DFT results

Within r²SCAN, Ba2CaGa (space group P4/mmm, No. 123) is found to have a mean Bader charge (Ba) of 0.92 e, a mean Bader charge (Ca) of -0.31 e and a mean Bader charge (Ga) of -1.53 e.
C7H13CoN12 (space group P-1, No. 2) was studied in r2SCAN+rVV10, where its mean Bader charge (Co) equals 1.32 e, its mean Bader charge (C) equals 0.23 e, its mean Bader charge (N) equals -0.45 e and its mean Bader charge (H) equals 0.19 e.
Within r2SCAN+rVV10, Na2ZnPo2 (space group Ibam) is found to have a mean Bader charge (Na) of 0.84 e, a mean Bader charge (Zn) of 0.38 e and a mean Bader charge (Po) of -1.03 e.
Within r²SCAN, LiCr5S8 (space group Cm, No. 8) is found to have a mean Bader charge (Li) of 0.91 e, a mean Bader charge (Cr) of 1.39 e and a mean Bader charge (S) of -0.98 e.
Mg5Zr (space group P4/mmm) was studied in r²SCAN, where its mean Bader charge (Mg) equals 0.30 e and its mean Bader charge (Zr) equals -1.51 e.
CdVCl4 (space group C2/m, No. 12) was studied in r2SCAN+U+rVV10, where its mean Bader charge (Cd) equals 1.20 e, its mean Bader charge (V) equals 1.45 e and its mean Bader charge (Cl) equals -0.66 e.
CeTcPH (space group P4/nmm, No. 129) was studied in r²SCAN, where its mean Bader charge (Ce) equals 1.61 e, its mean Bader charge (Tc) equals 0.02 e, its mean Bader charge (P) equals -0.95 e and its mean Bader charge (H) equals -0.68 e.
NbPtGa2 (space group P4/mmm, No. 123) was studied in r²SCAN, where its mean Bader charge (Nb) equals 1.05 e, its mean Bader charge (Pt) equals -1.30 e and its mean Bader charge (Ga) equals 0.12 e.
PbMgCd2F8 (space group P2/m, No. 10) was studied in r²SCAN, where its mean Bader charge (Pb) equals 1.63 e, its mean Bader charge (Mg) equals 1.80 e, its mean Bader charge (Cd) equals 1.51 e and its mean Bader charge (F) equals -0.81 e.
Within r²SCAN, YbRhIn2 (space group Cmcm, No. 63) is found to have a mean Bader charge (Yb) of 1.37 e, a mean Bader charge (Rh) of -1.28 e and a mean Bader charge (In) of -0.05 e.
Hf5Zr2N2 (space group C2/m, No. 12) was studied in r²SCAN, where its mean Bader charge (Hf) equals 0.63 e, its mean Bader charge (Zr) equals 0.56 e and its mean Bader charge (N) equals -2.08 e.
LaPd10Cu2 (space group Fmmm) was studied in r²SCAN, where its mean Bader charge (La) equals 1.71 e, its mean Bader charge (Pd) equals -0.20 e and its mean Bader charge (Cu) equals 0.16 e.